1. GeSc2Te4 (space group I-4m2), (001)-plane biaxial strain: +2.4%, cell clamped out of plane: DFT (PBEsol) strain energy per atom 13.86 meV per atom, ⟨σ∥⟩ (tension positive) 3.079 GPa
2. rosiaite (lead metaantimonate), (10-10)-plane biaxial strain: +2.4%, cell clamped out of plane: PET-OMat-S (machine-learned potential) strain energy per atom 10.77 meV per atom, ⟨σ∥⟩ (tension positive) 4.460 GPa
3. Hg5S2Se2Te (space group Imm2), +1.5% [010]/[100] shear strain: PET-OMat-S (machine-learned potential) strain energy per atom 0.188 meV per atom, shearing stress (τ) 0.127 GPa
4. GaAlNP (space group Pmm2), biaxial ε∥ = +1%, (001) plane: DFT (PBE) strain energy per atom 1.529 meV per atom, ⟨σ∥⟩ (tension positive) 1.653 GPa
5. Al4MgZnO8 (space group F-43m), biaxial ε∥ = -2%, (111) plane: SevenNet-l3i5 (machine-learned potential) strain energy per atom 10.35 meV per atom, ⟨σ∥⟩ (tension positive) -8.759 GPa
6. TiSnSe4, atomically thin sheet, biaxial in-plane strain ε = -0.8%: PET-MAD-S 1.6 (machine-learned potential) strain energy per atom 1.217 meV per atom, avg. in-plane σ2D (tension > 0) -0.617 N/m
7. In2Al3NP4 (space group Cm), biaxial ε∥ = -2%, (010) plane: GFN1-xTB (tight binding) strain energy per atom 6.573 meV per atom, ⟨σ∥⟩ (tension positive) -2.504 GPa
8. barium disulfide (space group C2/c), +6.75% [100]/[010] shear strain: DFT (PBE) strain energy per atom 5.083 meV per atom, shearing stress (τ) 0.802 GPa
9. zinc-blende GaSb (space group F-43m), +2.4% biaxial strain in the (110) plane: MACE-MPA-0+D3(BJ) (machine-learned potential) strain energy per atom 10.79 meV per atom, ⟨σ∥⟩ (tension positive) 2.452 GPa
10. In8SeS4Te3 (space group Cmm2), +1.5% strain applied along the [001] axis: DFT (PBEsol) strain energy per atom 0.576 meV per atom, uniaxial stress (+ tensile, − compressive) 0.489 GPa
11. ordered Mg0.5Zn0.5O (space group Cm), biaxial ε∥ = -3%, (001) plane: DFT (PBEsol) strain energy per atom 12.86 meV per atom, ⟨σ∥⟩ (tension positive) -5.771 GPa
12. YSc4N5 (space group Immm), biaxial ε∥ = -3%, (100) plane: PET-MAD-S 1.6 (machine-learned potential) strain energy per atom 31.24 meV per atom, ⟨σ∥⟩ (tension positive) -14.71 GPa